DFT results

At the CCSD(T)//ωB97X-D3(BJ) level, the gas-phase dissociative electron attachment e⁻ + AlF2Cl → AlFCl⁻ + F (remark: not checked against measurements) shows a thermochemical threshold at 0 K of 4.48 eV.

At the PBE0-D3(BJ)//ωB97X-D3(BJ) level, the gas-phase dissociative electron attachment e⁻ + CuClBr → CuBr + Cl⁻ (remark: not checked against measurements; the double hybrid and the other functionals disagree) shows a thermochemical threshold at 0 K of -0.77 eV.

According to CCSD(T)//ωB97X-D3(BJ), the gas-phase dissociative electron attachment e⁻ + HfMe3 → HfMe2⁻ + CH3 (remark: not checked against measurements) has a thermochemical threshold at 0 K of 2.53 eV.

According to B2GP-PLYP-D3(BJ)//ωB97X-D3(BJ), the gas-phase dissociative ionization e⁻ + Zn(vinyl)2 → Zn(vinyl) + C2H3⁺ + 2 e⁻ (remark: not checked against measurements) has a thermochemical threshold at 0 K of 12.08 eV.